Computed values

Formula & Space group & System & Functional & DOS within ~0.2 eV of E$_{F}$ [states/eV per atom] \\
\hline
Ti2TaGe2 & P4/mbm & (100) surface, 6.8 Å film & r²SCAN & 0.847 \\
cubic Rb$_{3}$Bi & - & (110) facet, 15.8 Å slab & AM05 & 0.553 \\